Simulation summary

Calculations on a Ga dangling bond (backed by two As and one O) with Si in place of the Ga near the interface of Al2O3 on cation-terminated In0.5Ga0.5As(001) (depth 0.3 Å in In<sub>0.5</sub>Ga<sub>0.5</sub>As from interface 2, between its lower cation-terminated (001) face and Al<sub>2</sub>O<sub>3</sub>) with r2SCAN meta-GGA (remark: one site in one model; not checked against measurements) yield a passivation reaction energy (negative if exothermic) exchanging atoms with Si and α-Ga (Fermi level at mid-gap of In0.5Ga0.5As) of 0.10 eV.